Simulation summary

formula, symmetry, system, theory, average DOS within approximately ±0.4 eV of the Fermi level [states/eV per atom]
trigonal HfPd3Ga2, #164, "cadmium atom occupying a palladium lattice site (next to 7 Ga, 1 Hf and 6 Pd), sublattice concentration 1/18", r²SCAN, 0.428
YCuBC, P4/nmm, -, optB88-vdW, 0.275